Computed values

Crystal  Symmetry  Method  Calculated Eg [eV]
Ga2MgTe2  I41/amd, no. 141  DFT-HSE06  0.34